Computed values

Im-3m W(110) on Pnma Co2Si(100), fit 2 was studied in r2SCAN+rVV10, where its work of separation equals 5.58 J/m^2, its minimum interfacial distance equals 2.32 angstrom and its contact potential difference equals 0.968 eV.

NaCl(100)/BeTe(110), fit 2 was studied in r2SCAN+rVV10, where its work of separation equals 0.256 J/m^2, its minimum interfacial distance equals 2.16 angstrom and its interface dipole potential step ΔV equals -1.74 eV.

BaCuAlSi2S7 (P31) was studied in DD-r2SCANH with spin-orbit coupling, where its theoretical E_gap equals 3.25 eV.

Within r²SCAN, WO3 (P4/nmm) is found to have a ΔEf of -2.30 eV/atom. Experimentally, WO3 (monoclinic, P21/c) has a formation enthalpy of -842.7 kJ/mol (298 K).

Within r2SCAN+rVV10 with HSE06 band edges, SiSe2(110) on MgAs4(101) is found to have a hole barrier from SiSe2 into MgAs4 of -1.45 eV and an electron barrier from MgAs4 into SiSe2 of -0.196 eV.

CaSO4(010)/ScTaO4(010), fit 2 was studied in r2SCAN+rVV10, where its work of separation equals 0.818 J/m^2, its minimum interfacial distance equals 2.30 angstrom and its interface dipole potential step ΔV equals -0.572 eV.

Within r2SCAN+rVV10 with HSE06 band edges, TiO2(101) [P42/mnm] on BaSiO3(001) is found to have a hole barrier from TiO2 into BaSiO3 of 1.59 eV and an electron barrier from BaSiO3 into TiO2 of -1.49 eV.

AlGaAs2(100) [zincblende (110)] on ZrMo2O8(001) was studied in r2SCAN+rVV10 with HSE06 band edges, where its hole barrier from AlGaAs2 into ZrMo2O8 equals 3.84 eV and its electron barrier from ZrMo2O8 into AlGaAs2 equals 1.26 eV.

ML TiS3 in contact with IrO2(110) was studied in r2SCAN+rVV10 with HSE06 band edges (remark: the sheet didn't stay whole; this method failed a lab check: a barrier's change between two contacts, against spectra), where its ΦBn equals 0.132 eV and its ΦBp equals 0.983 eV.

Within r2SCAN+rVV10, Ar(100)/NdOBr(001) is found to have a work of separation of 0.0987 J/m^2, a minimum interfacial distance of 3.91 angstrom and an interface dipole potential step ΔV of -0.0626 eV.

a film of Ta4AlC3(0001) on AlN(0001)A was studied in r2SCAN+rVV10 with HSE06 band edges (remark: this method failed a lab check: a barrier's change between two metals on one substrate), where its ΦBn equals 2.40 eV and its ΦBp equals 3.24 eV.

Fm-3m RbCl(100) on Cmcm InBr(010) was studied in r2SCAN+rVV10 with HSE06 band edges, where its hole barrier from RbCl into InBr equals -2.87 eV and its electron barrier from InBr into RbCl equals 2.11 eV.

In0.4375Ga0.5625As/In0.4375Al0.5625As0.625P0.375 on In0.375Al0.625As(001) was studied in HSE06+SOC, where its electron barrier from In0.4375Ga0.5625As into In0.4375Al0.5625As0.625P0.375 equals 0.740 eV, its hole barrier from In0.4375Ga0.5625As into In0.4375Al0.5625As0.625P0.375 equals 0.429 eV, its theoretical band gap Eg of In0.4375Ga0.5625As equals 0.719 eV and its theoretical band gap Eg of In0.4375Al0.5625As0.625P0.375 equals 1.89 eV.

Pnma PbCl2(001) on P21 Te2O5(100) was studied in r2SCAN+rVV10 with HSE06 band edges, where its hole barrier from PbCl2 into Te2O5 equals 0.105 eV and its electron barrier from Te2O5 into PbCl2 equals 1.03 eV.

Within r2SCAN+rVV10, W(110) deposited on Ti-terminated orthorhombic perovskite-type CaTiO3(010) (remark: this method failed a lab check: a work of adhesion's change between two substrates) is found to have a work of separation of 2.85 J/m^2, a work of adhesion (limited to the metal's work of cohesion) of 2.85 J/m^2 and an equilibrium wetting angle θeq of 106 °.

Ta2Ni(101)/AlN(10-10) was studied in r2SCAN+rVV10 (remark: this method failed a lab check: work of separation), where its work of separation equals 2.88 J/m^2.

MgZr3N (P3m1) was studied in r²SCAN (remark: the magnetic order is undecided), where its magnetic moment equals 0.03 μB/atom.

Within r2SCAN+rVV10, ZnSiN2(100)/ZnGeN2(100) is found to have a work of separation of 4.22 J/m^2, a minimum interfacial distance of 1.75 angstrom and an interface dipole potential step ΔV of -0.0953 eV.

Within r2SCAN+rVV10, P63/mmc WSe2(0001) on Pnnm FeSe2(001) is found to have a work of separation of 0.340 J/m^2, a minimum interfacial distance of 3.35 angstrom and an interface dipole potential step ΔV of -0.108 eV.

Within r2SCAN+rVV10, NaSc26Bi13 (I4/mmm) is found to have a mean atomic volume of 24.3 A^3/atom.

Within r2SCAN+rVV10, Pnma ZrPtGe(001) on Fm-3m NaCl(100), fit 2 is found to have a minimum interfacial distance of 2.66 angstrom and an interface dipole potential step ΔV of 1.40 eV.

In(001)/CaSb2O6(10-12) was studied in r2SCAN+rVV10, where its minimum interfacial distance equals 2.10 angstrom and its interface dipole potential step ΔV equals -0.374 eV.

Within r2SCAN+rVV10, MgF2(101)/ilmenite-type CaSnO3(0001) is found to have a work of separation of 0.717 J/m^2, a minimum interfacial distance of 2.26 angstrom and an interface dipole potential step ΔV of 2.41 eV.

the interface between HfMgO3 and GaN was studied in r2SCAN with hybrid band edges (remark: a learned potential made the glass; this method failed a lab check: barrier for electrons), where its ΔEc (barrier for electrons) equals 1.75 eV.

Within r2SCAN+rVV10 with HSE06 band edges, P42/mnm SnO2(100) on P-3m1 HfS2(0001), fit 2 is found to have a hole barrier from SnO2 into HfS2 of -2.26 eV and an electron barrier from HfS2 into SnO2 of -1.25 eV.

Within r²SCAN, Ti9C7 (P-31m) is found to have a shear modulus μ of 146 GPa and a Young modulus of 353 GPa.

Within HSE06+SOC, the InAs/In0.3125Al0.6875As0.1875Sb0.8125 heterojunction, strained to In0.875Al0.125As (001) is found to have an electron barrier from InAs into In0.3125Al0.6875As0.1875Sb0.8125 of 1.32 eV, a hole barrier from InAs into In0.3125Al0.6875As0.1875Sb0.8125 of -0.353 eV, a theoretical band gap Eg of InAs of 0.308 eV and a theoretical band gap Eg of In0.3125Al0.6875As0.1875Sb0.8125 of 1.27 eV.

Ag(111) on MgCO3(10−14) (calcite structure) was studied in r2SCAN+rVV10 with HSE06 band edges, where its ΦBn equals 2.73 eV.

Within HSE06+SOC, the Ge0.875Sn0.125/Si0.3125Ge0.6875 heterojunction, strained to Si0.375Ge0.625 (001) is found to have an electron barrier from Ge0.875Sn0.125 into Si0.3125Ge0.6875 of 0.0429 eV, a hole barrier from Ge0.875Sn0.125 into Si0.3125Ge0.6875 of 0.580 eV and a theoretical band gap Eg of Si0.3125Ge0.6875 of 0.944 eV.

Within r2SCAN+rVV10, BaF2(110)/InNbO4(110) is found to have a work of separation of 0.626 J/m^2, a minimum interfacial distance of 2.09 angstrom and an interface dipole potential step ΔV of -1.82 eV.

Within r2SCAN+rVV10 with HSE06 band edges, Pm-3m KTaO3(110) on Fm-3m ZrO2(110) is found to have a hole barrier from KTaO3 into ZrO2 of -0.607 eV and an electron barrier from ZrO2 into KTaO3 of -2.17 eV.

NdOBr(001) on LaOBr(001) was studied in r2SCAN+rVV10 with HSE06 band edges (remark: 4f levels left out), where its hole barrier from NdOBr into LaOBr equals -0.0432 eV and its electron barrier from LaOBr into NdOBr equals 0.427 eV.